Computed values

formula & space group & system & method & remark & result & observed \\
\hline
α-Cr2O3 & - & - & DFT (PBEsol) & - & largest spin moment on one atom 2.522 μB & ordered moment = 2.8 μB (for Cr, 4.2 K) \\
(100)-oriented Pb2SSe surface & P4/nmm & 6.4 Å thick & DFT (PBEsol) & - & ionization energy 4.51 eV & - \\
SnSi5 & Imm2 & - & r2SCAN meta-GGA & - & volume 22.2 Å³ per atom & - \\
InGaS2 & P63mc & free-standing 2D crystal, number of layers: 4 & optB88-vdW & doubtful & ionization energy 6.30 eV & - \\
Hf2ZrTiO8 & C222 & - & DFT (PBE) & - & density 6.328 g/cm³; mean distance to the nearest neighbour 2.018 Å; lattice constant a 5.597 Å; lattice constant b 10.44 Å; lattice constant c 5.605 Å; mean distance from Zr to its 6 nearest neighbours 2.104 Å & - \\
Na6O2BrCl & Fm-3m & - & DFT (PBEsol) & - & static dielectric constant 14.3 & - \\
(001)-oriented NaCl-type KI surface & - & 10.5 Å thick & SCAN & doubtful: it includes the strain energy of another functional's geometry & surface energy 0.11 J/m² & surface energy = 0.139 J/m² ((001) face, extrapolated to 0 K, cleavage or contact angle) \\
Hf2TiC3 & P-3m1 & neutral C monovacancy (next to 6 Hf), 24-site supercell & r2SCAN meta-GGA & - & mean outward shift of the defect site's first shell of neighbours 0.065 Å; largest shift of a host atom 0.067 Å & - \\
Ca2Y2CAs2 & P-6m2 & - & DFT (PBEsol) & - & lowest optical phonon at the zone centre (negative if imaginary) 76.91 cm⁻¹ & - \\
(010)-oriented InGa2As3 surface & Imm2 & 6.2 Å thick & r2SCAN meta-GGA & - & electron affinity 4.79 eV & - \\
BiSbTe3 & C2/m & sheet, 2 layers & PBE+D3 & - & electron affinity 4.47 eV & - \\
(11-20)-oriented SnSiGe2 surface & R3m & 8.2 Å thick hydrogen-passivated film & WC & - & electron affinity 3.48 eV & - \\
AlBP2 & P-4m2 & substitutional Si on the P site, 1 out of 16 & HSEsol & doubtful & net spin moment of the cell 0.000 μB; largest spin moment on one atom 0.000 μB & - \\
Li5Sn2 & R-3m & neutral Sn monovacancy, in the tin-rich limit, using a cell of 28 atoms & r2SCAN+rVV10 & doubtful: it includes the strain energy of another functional's geometry & formation energy 1.88 eV & - \\
ScAlN2 & P3m1 & (11-20) surface, 8.3 Å film & vdW-DF-C09 & - & electron affinity 2.01 eV & - \\
Sc2TiSiO7 & Cm & - & HSE03 & - & calculated band gap 5.67 eV & - \\
HgZnTe2 & P-4m2 & neutral Te monovacancy, 32-site supercell, all Δμ = 0 relative to the elemental phases & DFT (PBE) & doubtful & formation energy 1.56 eV & - \\
Li2NbO2 & P-3m1 & - & DFT (PBEsol) & - & calculated band gap 0.00 eV & - \\
ZrCl3 & P63/mcm & P substituting for Cl, 1 in 18 & r2SCAN meta-GGA & doubtful: it includes the strain energy of another functional's geometry & substitution energy 2.40 eV & - \\
(11-20)-oriented ferroelectric LiNbO3 surface & R3c & 5.1 Å thick & DFT-LDA & - & electron affinity 3.06 eV & LiNbO3 (R3c): electron affinity = 1.5 eV \\
Pb2ZrTiO6 & P4mm & - & SevenNet-l3i5 (machine-learned potential) & - & volume 14.4 Å³ per atom & - \\
MoN & P63/mmc & neutral N interstitial, 32-atom cell, Mo-rich & DFT (PBE) & - & formation energy 3.82 eV & - \\
(11-20)-oriented InGa3As2Sb2 surface & P3m1 & 8.6 Å thick & DFT (PBEsol) & - & ionization energy 4.83 eV & - \\
Fe3Rh3Si2Ge & P-6 & - & SevenNet-l3i5 (machine-learned potential) & doubtful: the cell and its end members may not have kept one structure & energy of mixing from FeRhGe and FeRhSi in the P-62m structure -12.42 meV/atom & - \\